Computed values

formula	symmetry	theory	result
orthorhombic Ba2YInO5	Cmc21	r2SCAN with spin–orbit coupling	r2SCAN gap with SOC 3.08 eV
orthorhombic RbVO3	Pbcm	DFT (r2SCAN)	energy separation between the two highest valence bands 0.00 eV
monoclinic Tl2AgF8	C2/m	DFT (r2SCAN)	separation of the two highest valence bands in the VBM spin channel 0.11 eV
cubic K4(O2)6Cl	Im-3	DFT (r2SCAN)	mean Bader charge on potassium atoms 0.89 e; mean Bader charge on chlorine atoms -0.85 e; mean Bader charge on oxygen atoms -0.23 e
hexagonal Y10Sb3Te3	P-62m	r2SCAN+rVV10	largest local spin moment inside an integration sphere 0.19 Bohr magnetons
monoclinic Na4V2(PO4)3	Cc	r2SCAN+U	magnetic moment 0.24 Bohr magnetons per atom
RbAgBr6	P-1	r2SCAN with spin–orbit coupling	valence-band spin splitting 0.00 meV; coefficient α of the SOC-induced valence-band spin splitting 0.00 eV Å; SOC-induced conduction-band spin splitting 0.00 meV; spin-splitting strength α in the conduction band 0.00 eV Å
monoclinic CoO(SO4)	C2/c	r2SCAN+U	V/N 11.4 Å³ per atom
monoclinic Zr2Au6In	C2/m	DFT (r2SCAN)	formation enthalpy -0.49 eV atom⁻¹
Y2Rh5Zn2Sb	P4/mbm	DFT (r2SCAN)	V/N 16.8 Å³ per atom
CaPtP	P213	DFT (r2SCAN)	number of 5d electrons per platinum atom in filled states 9.0; occupied Pt 5d band centre relative to EF -4.08 eV; number of 3p electrons per phosphorus atom in filled states 4.1; occupied P 3p band centre relative to EF -4.28 eV
orthorhombic MgIn5	Cmmm	DFT (r2SCAN)	V/N 25.0 Å³ per atom
triclinic Ca3Fe3N5	P-1	DFT (r2SCAN)	largest local spin moment inside an integration sphere 3.00 Bohr magnetons
triclinic NaSb5O8	P-1	hybrid DFT (HSE06)	calculated smallest valence-to-conduction band separation at the same k-point 3.73 eV; calculated band gap including spin-orbit coupling 3.64 eV; calculated direct gap Eg,dir with spin-orbit coupling included 3.71 eV
CsRb2MgF5	Immm	hybrid DFT (HSE06)	calculated smallest valence-to-conduction band separation at the same k-point 7.85 eV; calculated band gap including spin-orbit coupling 7.84 eV
orthorhombic CsCuBeS2	Cmme	DFT (r2SCAN)	shortest Be–S distance 2.15 Å; shortest Cu–S distance 2.16 Å; shortest Cs–S distance 3.53 Å